Computed values

Q: What does r²SCAN+rVV10 give for Bi2TeSe6 (C2/m, monoclinic)?
A: The formation enthalpy is -0.19 eV atom⁻¹.

Task: estimate the r2SCAN result for TiCu3Si3 (Cmcm, orthorhombic).
Answer: calculated density 5.99 g/cm^3, energy relative to the most stable decomposition products 42 meV/atom, cohesive energy E_c 4.57 eV atom⁻¹ and D(E_F) 0.24 per eV per atom

Task: estimate the r2SCAN result for MnP-type vanadium arsenide (Pnma, orthorhombic) (no spin).
Answer: formation enthalpy -0.57 eV atom⁻¹

Q: What does r²SCAN+rVV10 give for SnMoSe5 (P3, trigonal)?
A: The formation enthalpy is -0.41 eV atom⁻¹.

Task: estimate the r²SCAN+rVV10 result for BiCuNi2O4 (Cmce, orthorhombic) (no spin).
Answer: calculated density 7.98 g/cm^3 and cohesive energy E_c 4.48 eV atom⁻¹

Q: What does r²SCAN+rVV10 give for CaLuAgTe3 (Pnma, orthorhombic)?
A: The calculated lowest direct bandgap is 1.09 eV.

Q: What does r2SCAN give for Pd5Te2 (C2/m)?
A: The formation enthalpy is -0.27 eV atom⁻¹.

Task: estimate the r²SCAN+D4 result for Zr2Pt2GeSi (P21/m).
Answer: formation enthalpy -1.16 eV atom⁻¹